DFT results

crystal, symmetry, method, formation energy from the elements [eV atom⁻¹]
AcSn2IBr6, P21/m, r2SCAN+rVV10, -1.4